1. elemental ruthenium (P63/mmc), isolated 0.7 nm thick (10-10) slab, 6 atomic layers, both faces Ru-terminated and cut 0.78 Å above the next layer, with 8.7 O atoms/nm² adsorbed in an ordered layer on the top face, 300 K, current along [0001]: RPBE on rescaled r²SCAN geometries (remark: not checked against measurements; functionals differ widely on its moments) ballistic conductance per width 6.61 G₀/nm, ballistic conductance per cross-sectional area 0.720 ×10¹⁵ S/m², ratio to the bulk's ballistic conductance per area 0.437, ratio to the bulk's conductivity (at the same constant relaxation time) 0.144, share of the ballistic conductance in the majority spin channel 57 %, ratio to the clean film's ballistic conductance (along the same crystal direction) 0.541
2. Cu (Fm-3m), free-standing 0.72 nm thick (100) film, 4 atomic layers, with 7.8 O atoms/nm² adsorbed in an ordered layer on the top face, 300 K, current along [001]: DFT-r2SCAN (remark: not checked against measurements) ballistic conductance per width (Fermi level shifted by -0.2 eV) 5.59 G₀/nm, ballistic conductance per width (Fermi level shifted by -0.1 eV) 6.22 G₀/nm, ballistic conductance per width (Fermi level shifted by +0.1 eV) 7.27 G₀/nm, ballistic conductance per width (Fermi level shifted by +0.2 eV) 7.67 G₀/nm
3. wolfram (Im-3m), isolated 1.75 nm thick (100) slab, 11 atomic layers, 300 K, current along [001]: PBEsol on rescaled r²SCAN geometries (remark: not checked against measurements) ballistic conductance per width 16.7 G₀/nm, ballistic conductance per cross-sectional area 0.747 ×10¹⁵ S/m², ratio to the bulk's ballistic conductance per area 0.755, ratio to the bulk's conductivity (at the same constant relaxation time) 0.390
4. scandium trialuminide (Pm-3m), isolated 0.94 nm thick (111) slab, 4 atomic layers, 300 K, current along [1-21]: PBEsol on rescaled r²SCAN geometries (remark: not checked against measurements) ballistic conductance per width (Fermi level shifted by -0.2 eV) 4.79 G₀/nm, ballistic conductance per width (Fermi level shifted by -0.1 eV) 5.55 G₀/nm, ballistic conductance per width (Fermi level shifted by +0.1 eV) 5.36 G₀/nm, ballistic conductance per width (Fermi level shifted by +0.2 eV) 4.72 G₀/nm
5. ruthenium monoaluminide (Pm-3m), isolated 1.05 nm thick (110) slab, 5 atomic layers, with 7.9 H atoms/nm² adsorbed in an ordered layer on the top face, 300 K, current along [1-10]: DFT-r2SCAN (remark: not checked against measurements; magnetic here, unlike the bulk, perhaps spuriously; functionals differ widely on its moments) ballistic conductance per width (Fermi level shifted by -0.2 eV) 13.2 G₀/nm, ballistic conductance per width (Fermi level shifted by -0.1 eV) 11.6 G₀/nm, ballistic conductance per width (Fermi level shifted by +0.1 eV) 8.74 G₀/nm, ballistic conductance per width (Fermi level shifted by +0.2 eV) 7.74 G₀/nm
6. IrAl (Pm-3m), free-standing 1.95 nm thick (100) film, 13 atomic layers, both faces Al-terminated, 300 K, current along [011]: DFT-r2SCAN (remark: not checked against measurements; the relaxation wasn't fully converged; magnetic here, unlike the bulk, perhaps spuriously) ballistic conductance per width (Fermi level shifted by -0.2 eV) 7.78 G₀/nm, ballistic conductance per width (Fermi level shifted by -0.1 eV) 7.76 G₀/nm, ballistic conductance per width (Fermi level shifted by +0.1 eV) 9.22 G₀/nm, ballistic conductance per width (Fermi level shifted by +0.2 eV) 10.9 G₀/nm
7. rhodium aluminide (Pm-3m), isolated 1.05 nm thick (110) slab, 5 atomic layers, with 8 O atoms/nm² adsorbed in an ordered layer on the top face, 300 K, current along [1-10]: RPBE on rescaled r²SCAN geometries (remark: not checked against measurements) ballistic conductance per width 4.12 G₀/nm, ballistic conductance per cross-sectional area 0.299 ×10¹⁵ S/m², ratio to the bulk's ballistic conductance per area 0.713, ratio to the bulk's conductivity (at the same constant relaxation time) 0.430, ratio to the clean film's ballistic conductance (along the same crystal direction) 0.781
8. iridium (Fm-3m), isolated 3 nm thick (110) slab, 22 atomic layers, 300 K, current along [001]: PBEsol + non-self-consistent spin-orbit coupling on rescaled r²SCAN geometries (remark: not checked against measurements) ballistic conductance per width (Fermi level shifted by -0.2 eV) 38.5 G₀/nm, ballistic conductance per width (Fermi level shifted by -0.1 eV) 40.1 G₀/nm, ballistic conductance per width (Fermi level shifted by +0.1 eV) 41.5 G₀/nm, ballistic conductance per width (Fermi level shifted by +0.2 eV) 41.8 G₀/nm
9. cobalt disilicide (Fm-3m), isolated 1.24 nm thick (100) slab, 9 atomic layers, both faces Si-terminated, 300 K, current along [001]: PBEsol on rescaled r²SCAN geometries (remark: not checked against measurements) ballistic conductance per width 14.9 G₀/nm, ballistic conductance per cross-sectional area 0.929 ×10¹⁵ S/m², ratio to the bulk's ballistic conductance per area 1.15, ratio to the bulk's conductivity (at the same constant relaxation time) 0.940
10. Pd2Si (P-62m), free-standing 0.65 nm thick (11-20) film, 10 atomic layers, unlike faces with the top one Pd-terminated and cut 0.44 Å above the next Pd layer, 300 K, current along [1-100]: PBEsol + non-self-consistent spin-orbit coupling on rescaled r²SCAN geometries (remark: not checked against measurements) ballistic conductance per width 3.59 G₀/nm, ballistic conductance per cross-sectional area 0.432 ×10¹⁵ S/m², ratio to the bulk's ballistic conductance per area 1.26, ratio to the bulk's conductivity (at the same constant relaxation time) 0.819
11. cobalt metal (P63/mmc), isolated 0.49 nm thick (11-20) slab, 4 atomic layers, 300 K, current along [0001]: r²SCAN on rescaled PBEsol geometries (remark: not checked against measurements) ballistic conductance per width (Fermi level shifted by -0.2 eV) 8.29 G₀/nm, ballistic conductance per width (Fermi level shifted by -0.1 eV) 7.37 G₀/nm, ballistic conductance per width (Fermi level shifted by +0.1 eV) 6.68 G₀/nm, ballistic conductance per width (Fermi level shifted by +0.2 eV) 7.56 G₀/nm
12. molybdenum (Im-3m), isolated 4.01 nm thick (110) slab, 18 atomic layers, 300 K, current along [001]: PBEsol + non-self-consistent spin-orbit coupling on rescaled r²SCAN geometries (remark: not checked against measurements) ballistic conductance per width 65.3 G₀/nm, ballistic conductance per cross-sectional area 1.27 ×10¹⁵ S/m², ratio to the bulk's ballistic conductance per area 0.980, ratio to the bulk's conductivity (at the same constant relaxation time) 0.893
13. molybdenum monophosphide (P-6m2), isolated 2.39 nm thick (0001) slab, 15 atomic layers, both faces Mo-terminated, 300 K, current along [11-20]: PBEsol on rescaled r²SCAN geometries (remark: not checked against measurements) ballistic conductance per width (Fermi level shifted by -0.2 eV) 19.2 G₀/nm, ballistic conductance per width (Fermi level shifted by -0.1 eV) 19.4 G₀/nm, ballistic conductance per width (Fermi level shifted by +0.1 eV) 18.0 G₀/nm, ballistic conductance per width (Fermi level shifted by +0.2 eV) 17.1 G₀/nm
14. CoSi (P213), free-standing 1.27 nm thick (111) film, 20 atomic layers, unlike faces with the top one Co-terminated and cut 0.71 Å above the next Si layer, 300 K, current along [10-1]: PBEsol on rescaled r²SCAN geometries (remark: not checked against measurements; functionals differ widely on its moments) ballistic conductance per width 3.35 G₀/nm, ballistic conductance per cross-sectional area 0.205 ×10¹⁵ S/m², ratio to the bulk's ballistic conductance per area 2.70, ratio to the bulk's conductivity (at the same constant relaxation time) 1.63, share of the ballistic conductance in the majority spin channel 38 %
15. moly disilicide (I4/mmm), isolated 1.13 nm thick (110) slab, 5 atomic layers, with 5.6 N atoms/nm² adsorbed in an ordered layer on the top face, 300 K, current along [1-10]: PBEsol on rescaled r²SCAN geometries (remark: not checked against measurements) ballistic conductance per width (Fermi level shifted by -0.2 eV) 3.10 G₀/nm, ballistic conductance per width (Fermi level shifted by -0.1 eV) 2.93 G₀/nm, ballistic conductance per width (Fermi level shifted by +0.1 eV) 4.84 G₀/nm, ballistic conductance per width (Fermi level shifted by +0.2 eV) 5.20 G₀/nm
16. cobalt monoaluminide (Pm-3m), isolated 2.99 nm thick (110) slab, 15 atomic layers, 300 K, current along [1-10]: RPBE on rescaled PBEsol geometries (remark: not checked against measurements) ballistic conductance per width (Fermi level shifted by -0.2 eV) 15.1 G₀/nm, ballistic conductance per width (Fermi level shifted by -0.1 eV) 13.9 G₀/nm, ballistic conductance per width (Fermi level shifted by +0.1 eV) 17.0 G₀/nm, ballistic conductance per width (Fermi level shifted by +0.2 eV) 22.9 G₀/nm